DFT results

When Sc2RuZn2 in I4/mmm is calculated with AM05 (remark: doubtful), the near-Fermi-level density of states (DOS, window half-width ≈ 0.2 eV) is 0.315 states/eV per atom.